DFT results

Q: What does r2SCAN+D3(BJ) give for HfZrTi2Te8 (P21/m) (2 + 2 superlattice)?
A: The average distance between Zr and its 6 nearest neighbours is 2.874 Å and the average distance between Hf and its 6 nearest neighbours is 2.852 Å.